Simulation summary

DFT (r2SCAN) predicts that Fe3Ni3B2 (space group P21, monoclinic) has a shear modulus of 94 GPa and a Young's modulus of 245 GPa.
DFT (r2SCAN) gives Hf4C3O (space group Cmmm, orthorhombic) a shear modulus of 179 GPa and a Young's modulus of 430 GPa.
DFT (r2SCAN) predicts that LuFe2 (space group P63/mmc, hexagonal) has a shear modulus of 32 GPa and a Young's modulus of 87 GPa.
r²SCAN+D4 gives kermesite (Sb2OS2) (space group P-1) a shear modulus of 19 GPa and a Young's modulus of 44 GPa.
DFT (r2SCAN) predicts that SrAu5 (space group P6/mmm) has a shear modulus of 27 GPa and a Young's modulus of 75 GPa.
DFT (r2SCAN) gives RbNaS (space group P4/nmm, tetragonal) a shear modulus of 13 GPa and a Young's modulus of 33 GPa.
DFT (r2SCAN) predicts that Pd15AuSb4 (space group P4/mmm, tetragonal) has a shear modulus of 50 GPa and a Young's modulus of 135 GPa.
DFT (r2SCAN) predicts that Ti4V3Mn5 (space group Amm2, orthorhombic) has a shear modulus of 73 GPa and a Young's modulus of 179 GPa.
r²SCAN+rVV10 predicts that marcasite-type OsP2 has a shear modulus of 174 GPa and a Young's modulus of 416 GPa.
DFT (r2SCAN) gives YCoB4 (space group Pbam) a shear modulus of 178 GPa and a Young's modulus of 413 GPa.
DFT (r2SCAN) gives IrZnIn (space group Pmmm, orthorhombic) a shear modulus of 59 GPa and a Young's modulus of 155 GPa.
DFT (r2SCAN) gives Y2AgSe (space group P63/mmc, hexagonal) a shear modulus of 26 GPa and a Young's modulus of 70 GPa.
DFT (r2SCAN) predicts that RhPt2 (space group Immm, orthorhombic) has a shear modulus of 99 GPa and a Young's modulus of 261 GPa.
DFT (r2SCAN) predicts that Gd2SiO5 (space group P21/c, monoclinic) has a shear modulus of 58 GPa and a Young's modulus of 152 GPa.
r²SCAN+rVV10 predicts that Ni2C6P2O9 (space group P-43m, cubic) has a shear modulus of 4 GPa and a Young's modulus of 11 GPa.
DFT (r2SCAN) predicts that LaNb2O6 (space group C2/m, monoclinic) has a shear modulus of 61 GPa and a Young's modulus of 159 GPa.
DFT (r2SCAN) gives Bi2Ta3S6 (space group P63/mcm, hexagonal) a shear modulus of 29 GPa and a Young's modulus of 76 GPa.
r²SCAN+rVV10 predicts that Sn15RuTe16 (space group R3m, rhombohedral) has a shear modulus of 23 GPa and a Young's modulus of 58 GPa.
r²SCAN+D4 predicts that PrTh (space group R-3m, rhombohedral) has a shear modulus of 19 GPa and a Young's modulus of 50 GPa.
DFT (r2SCAN) gives monazite-type CaSeO4 a shear modulus of 34 GPa and a Young's modulus of 87 GPa.
DFT (r2SCAN) gives Ho2NiIn (space group P4/mmm, tetragonal) a shear modulus of 34 GPa and a Young's modulus of 89 GPa.
r²SCAN+rVV10 gives HgCdAsI (space group Pmma, orthorhombic) a shear modulus of 9 GPa and a Young's modulus of 25 GPa.
DFT (r2SCAN) gives Ag2CdGeTe4 (space group I-4, tetragonal) a shear modulus of 14 GPa and a Young's modulus of 38 GPa.
DFT (r2SCAN) predicts that NaY(PO4)F (space group C2/m, monoclinic) has a shear modulus of 51 GPa and a Young's modulus of 133 GPa.